Computed values

diffusion Monte Carlo on cohesion (with LDA's fixed nodes) predicts that Mg2Be2ON2 (R-3m) has a DMC cohesive energy of 4.89 eV/atom.